First-principles data

Hf₂TaSe₂Te₄ (space group P3m1, No. 156); r²SCAN (remark: doubtful: it includes the strain energy of another functional's geometry); formation enthalpy -1.0 eV/atom
SrPd₂Al (space group Pmmn, No. 59); r²SCAN+rVV10 (remark: doubtful: it includes the strain energy of another functional's geometry); formation enthalpy -0.8 eV/atom
W₂Al (space group P6₃/mmc, No. 194); SevenNet-l3i5 (machine-learned potential); formation enthalpy 0.2 eV/atom
IrNiSi4 (space group P4/mmm); r²SCAN; formation enthalpy -0.5 eV/atom
InClBr₂ (space group Cm, No. 8); DFT-LDA (remark: doubtful: it includes the strain energy of another functional's geometry); formation enthalpy -1.2 eV/atom
AlIn₃Sb₂Bi₂ (space group Fmm2, No. 42); DFT-LDA (remark: doubtful: it includes the strain energy of another functional's geometry); formation enthalpy 0.0 eV/atom
CaNi₂Si (space group Pmmn, No. 59); r²SCAN+rVV10; formation enthalpy -0.5 eV/atom
Ba₂CuZnGa₂ (space group P-6m2, No. 187); optB88-vdW; formation enthalpy -0.4 eV/atom
Zr2InSn (space group P4/mmm); r²SCAN+SOC; formation enthalpy -0.4 eV/atom
Sn₂TiSe₄S₂ (space group C2/m, No. 12); DFT-LDA (remark: doubtful: it includes the strain energy of another functional's geometry); formation enthalpy -0.6 eV/atom
Ca₂AlC₄ (space group I4/mmm, No. 139); HSE (remark: doubtful: it includes the strain energy of another functional's geometry); formation enthalpy 1.6 eV/atom
TiIrRhCu (space group F-43m, No. 216); rMS-RPBEl; formation enthalpy -0.5 eV/atom